Simulation summary

K4Nb6O17 in Pna2_1, No. 33 was studied in DFT (PBE) (remark: the highest of several in any direction), where its zone-center LO phonon frequency equals 900 cm^-1. Within rev-vdW-DF2, rock-salt TiN in Fm-3m (remark: the same as its TO mode, since it is a metal in this method) is found to have a zone-center LO phonon frequency of 526 cm^-1. rock-salt LaS was studied in revPBE+D3 (remark: the same as its TO mode, since it is a metal in this method), where its zone-center LO phonon frequency equals 273 cm^-1. sulvanite Cu3VS4 in P-43m, No. 215 was studied in r2SCAN+rVV10 (remark: the highest of several), where its zone-center LO phonon frequency equals 459 cm^-1. Within DFT (PBEsol), tetragonal SrMoO4 (remark: the highest of several in any direction) is found to have a zone-center LO phonon frequency of 903 cm^-1. Within r2SCAN+D4, YbTe in Fm-3m (remark: the same as its TO mode, since it is a metal in this method) is found to have a zone-center LO phonon frequency of 120 cm^-1. In experiments on YbTe (Fm-3m), the zone-centre LO phonon is 145 cm⁻¹ (IR). wurtzite GaN was studied in revPBE+D3 (remark: the highest of several in any direction), where its zone-center LO phonon frequency equals 720 cm^-1. Experiment gives GaN (P63mc) a zone-centre LO phonon of 91 meV (wurtzite, 298 K). Within r2SCAN+D4, β-Ag2MoO4 (remark: the highest of several) is found to have a zone-center LO phonon frequency of 866 cm^-1. Within rev-vdW-DF2, rock-salt EuSe (remark: the same as its TO mode, since it is a metal in this method) is found to have a zone-center LO phonon frequency of 145 cm^-1. When it is measured, the zone-centre LO phonon is 182 cm⁻¹ (face centered cubic). Within r2SCAN+D3, LaVO4 in P21/c (remark: the highest of several in any direction) is found to have a zone-center LO phonon frequency of 949 cm^-1. TbPO4 in I4_1/amd, No. 141 was studied in HSE06 hybrid DFT (remark: the highest of several in any direction), where its zone-center LO phonon frequency equals 1200 cm^-1. Within HSE06 hybrid DFT, ZnCo2O4 in Fd-3m, No. 227 (remark: the highest of several) is found to have a zone-center LO phonon frequency of 748 cm^-1. Within r2SCAN-L, NaCl-type AgF (remark: the same as its TO mode, since it is a metal in this method) is found to have a zone-center LO phonon frequency of 184 cm^-1. In the lab, it shows a zone-centre LO phonon of 9.6 THz, or 320 cm⁻¹ (NaCl structure). zircon-type NdVO4 was studied in r2SCAN+D3 (remark: the highest of several in any direction), where its zone-center LO phonon frequency equals 960 cm^-1. Within RPBE, Na2Ti3O7 in P2_1/m, No. 11 (remark: the highest of several in any direction) is found to have a zone-center LO phonon frequency of 891 cm^-1. ZrSnS3 in Pnma, No. 62 was studied in RPBE (remark: it relaxed far from the starting structure; the highest of several in any direction), where its zone-center LO phonon frequency equals 315 cm^-1. spinel HgCr2S4 was studied in r2SCAN meta-GGA (remark: the highest of several; with HSE06's ε∞), where its zone-center LO phonon frequency equals 376 cm^-1. Within revPBE, spinel ZnFe2O4 in Fd-3m, No. 227 (remark: the highest of several) is found to have a zone-center LO phonon frequency of 484 cm^-1. Within revPBE, ZnMn2O4 in I41/amd (remark: the highest of several in any direction) is found to have a zone-center LO phonon frequency of 658 cm^-1. Within DFT (PBEsol), orthorhombic YFeO3 in Pnma, No. 62 (remark: the highest of several in any direction) is found to have a zone-center LO phonon frequency of 555 cm^-1. stibnite Sb2S3 in Pnma, No. 62 was studied in BLYP (remark: it relaxed far from the starting structure; the highest of several in any direction), where its zone-center LO phonon frequency equals 329 cm^-1. Within MS2, rock-salt YbS (remark: the same as its TO mode, since it is a metal in this method) is found to have a zone-center LO phonon frequency of 242 cm^-1. In experiments on it, the zone-centre LO phonon is 272 cm⁻¹ (IR). powellite (CaMoO4) was studied in r2SCAN+D4 (remark: the highest of several in any direction), where its zone-center LO phonon frequency equals 920 cm^-1. Within RPBE, RbCoF3 in Pm-3m (remark: the highest of several) is found to have a zone-center LO phonon frequency of 372 cm^-1. Within vdW-DF2, InTe in Fm-3m (remark: the same as its TO mode, since it is a metal in this method) is found to have a zone-center LO phonon frequency of 53.0 cm^-1. Within B3LYP, delafossite CuGaO2 in R-3m, No. 166 (remark: the highest of several in any direction) is found to have a zone-center LO phonon frequency of 740 cm^-1. 1T-ZrS2 was studied in HSE06 hybrid DFT (remark: the highest of several in any direction), where its zone-center LO phonon frequency equals 357 cm^-1. YAG (Y3Al5O12) was studied in BLYP (remark: the highest of several), where its zone-center LO phonon frequency equals 806 cm^-1. Within r2SCAN+rVV10, SrFe12O19 in P6_3/mmc, No. 194 (remark: the highest of several in any direction; with HSE06's ε∞) is found to have a zone-center LO phonon frequency of 740 cm^-1. Within r2SCANh, Mg3Al2Si3O12 in Ia-3d, No. 230 (remark: the highest of several) is found to have a zone-center LO phonon frequency of 1072 cm^-1. cubic SrTiO3 was studied in RPBE (remark: the highest of several), where its zone-center LO phonon frequency equals 703 cm^-1. Ag2WO4 in Pnn2 was studied in revPBE (remark: the highest of several in any direction), where its zone-center LO phonon frequency equals 858 cm^-1.